Boltzmann equation in the hybrid HSE06 predicts that hexagonal SV (#194) has a mean width of the phonons, as a share of their frequency, in HSE06 at 300 K of 0.7 %. Boltzmann equation in the hybrid HSE06 gives orthorhombic Ba2CuO6Te (#36) (temperature: 300) a mean width of the phonons, as a share of their frequency, in HSE06 at 300 K of 3.0 % and a share of the lattice thermal conductivity that is tunnelling between modes at 300 K by the Boltzmann equation in HSE06 of 16.02 %. Boltzmann equation in the hybrid HSE06 predicts that rhombohedral La2Ni2O12PbRu2Sr (#146) (temperature: 300) has a mean width of the phonons, as a share of their frequency, in HSE06 at 300 K of 5.7 % and a share of the lattice thermal conductivity that is tunnelling between modes in HSE06 at 300 K of 51 %. Boltzmann equation in the hybrid HSE06 predicts that cubic Cu3P6Si3Sn2 (#217) (temperature: 300) has a mean width of the phonons, as a share of their frequency, in HSE06 at 300 K of 2.3 %. Boltzmann equation in the hybrid HSE06 gives monoclinic Bi3F9O6Y4 (#7) (temperature: 300) a mean width of the phonons, as a share of their frequency, in HSE06 at 300 K of 6.1 % and a share of the lattice thermal conductivity that is tunnelling between modes in HSE06 at 300 K of 54 %. Boltzmann equation in the hybrid HSE06 gives monoclinic Ir3KPt2Te10Tl2 (#12) (temperature: 300) a mean width of the phonons, as a share of their frequency, in HSE06 at 300 K of 5.0 % and a share of the lattice thermal conductivity that is tunnelling between modes in HSE06 at 300 K of 30 %. Boltzmann equation in the hybrid HSE06 predicts that orthorhombic AuNaO2 (#63) has a mean width of the phonons, as a share of their frequency, in HSE06 at 300 K of 10.2 %. Boltzmann equation in the hybrid HSE06 gives La4LuBiV6O24 (I-4m2) a mean width of the phonons, as a share of their frequency, in HSE06 at 300 K of 9.6 %.